Calculations on a rearranged form of amorphous Al2O3 with F, after adsorbing 1.8 HF per nm² (1.11 nm² cell) with r2SCAN+rVV10 (remark: a rebuilt layer, which a real surface needn't reach; from a provisional projection; one patch of a glass that a learned potential made) yield a mean ICOHP of the intact back bonds to Al before the modification (surface O bonded to 2 H of the added atoms) of -6.12 eV and a mean ICOHP of the intact back bonds to Al after the modification (surface O bonded to 2 H of the added atoms) of -4.67 eV.